Computed values

LDA run on C₂Ge₄Si₅Sn in P1, neutral Sn antisite on the Si site (Sn_{Si}) (site 5 of 5), 24-atom host supercell, chemical potentials taken from the elemental phases (remark: doubtful: it includes the strain energy of another functional's geometry) finished: defect formation energy = 0.50 eV
MACE-MPA-0 (machine-learned potential) run on Ga₂GeO₅ in Pnnm, Sn dopant on a Ga site (Sn_{Ga}) (6-fold site), 1-in-8 replacement finished: substitution energy = 0.90 eV
HSE06 run on Cs₂O₃Sn₂ in R3̄m, neutral Sn-site vacancy (V_{Sn}), supercell of 28 atoms finished: calculated largest energy gap near the Fermi level = 2.162 eV, calculated HOMO-LUMO gap = 0.000 eV
r2SCAN run on Mg9Si5 in P63/m, Ir substituting for Si (site 1 of 3), 1 in 10 finished: cell parameter a = 7.187 Å, length of lattice vector c = 12.08 Å, mean dopant–neighbour distance over the 9 closest atoms = 2.692 Å, relative change in volume per atom = -0.424 %
rVV10 run on Ga₅InSSe₅ in Cm, two-dimensional (2D) nanosheet, 1 layer thick (remark: doubtful) finished: IP = 5.93 eV
r²SCAN+D3(BJ) run on MoS₃TeW in Cm finished: directional harmonic mean hole mass ⟨1/m_h*⟩⁻¹ = 0.960 m_0
PBEsol run on Co₆Sc₄TaZr in I4/mmm finished: atomic volume = 14.8 A^3/atom
LDA run on Co₄Cu₃Ni in R3̄m, neutral Ni-site vacancy (V_{Ni}), supercell of 32 atoms finished: N(E) within ~0.4 eV of E_F = 1.206 states/eV per atom, spin polarization near the Fermi level = -63.88 %, net spin magnetization integrated over the cell = 25.75 Bohr magnetons, largest atomic spin magnetic moment = 1.554 Bohr magnetons
PET-OMat-S (machine-learned potential) run on Ca₂CuLa in P4mm, neutral Ca-site vacancy (V_{Ca}) (13-fold site), 32-atom host supercell, chemical potentials taken from the elemental phases finished: defect formation energy = 1.03 eV
r²SCAN+D3(BJ) run on GeSe₄Sn in Pc, neutral Se-site vacancy (V_{Se}) (site 3 of 4), 36-atom host supercell, chemical potentials taken from the elemental phases (remark: doubtful: it includes the strain energy of another functional's geometry) finished: defect formation energy = 1.45 eV
HISS+SOC run on BaBr₂HgO₂Pb (010) in Cm, slab thickness = 6.2 Å finished: calculated smallest valence-to-conduction band gap at the same k-point = 4.035 eV
rev-vdW-DF2 run on ScZrIn in P63/mmc, (10-10) surface, 4.3 Å film finished: work function = 3.60 eV
r2SCAN run on Ga₂LaNi₂Sc (101̄0) in P3̄m1, slab thickness = 11.0 Å finished: N(E) within ~0.2 eV of E_F = 0.812 states/eV per atom
PBEsol run on O₂SrZn in Pna2₁ (remark: doubtful) finished: directional harmonic mean hole mass ⟨1/m_h*⟩⁻¹ = 4.477 m_0
r²SCAN+D3(BJ) run on β-GaSe, Be dopant on a Ga site (Be_{Ga}), 6.25% Be doping (remark: doubtful) finished: net spin magnetization integrated over the cell = 0.222 Bohr magnetons, largest atomic spin magnetic moment = 0.021 Bohr magnetons
r2SCAN run on PtAgCu2 in P4/mmm, (110) surface, 7.9 Å film (remark: doubtful) finished: N(E) within ~0.2 eV of E_F = 0.439 states/eV per atom
r2SCAN run on AgAl₄CoNi₂ in P4/mmm finished: N(E) within ~0.4 eV of E_F = 0.321 states/eV per atom, spin polarization near the Fermi level = -15.46 %, largest atomic spin magnetic moment = 1.093 Bohr magnetons
PET-MAD-S 1.6+D3(BJ) (machine-learned potential) run on S₃Sc₂ in R3̄c finished: atomic volume = 21.0 A^3/atom
PBEsol run on TmH3 in P63/mmc, (10-11) surface, 8.3 Å film finished: distance between the top and bottom atomic planes of the slab = 7.048 Å, minimum atomic pair distance r_min = 1.976 Å
HSE06 run on HfZr3WC5 in R3m finished: N(E) within ~0.4 eV of E_F = 0.169 states/eV per atom
HISS run on MnO₄Sb in P2/c finished: atomic volume = 10.7 A^3/atom
HSE06 run on Cd₅S₃Se₂ (100) in Immm, slab thickness = 3.9 Å (remark: doubtful: this k-mesh is coarse for a metal) finished: IP = 6.09 eV
EV93 run on La₃NiSi₃ (010) in Imm2, slab thickness = 4.3 Å finished: work function = 2.51 eV
r2SCAN run on Fe₆Ga in R3̄m finished: formation energy from the elements = -0.07 eV/atom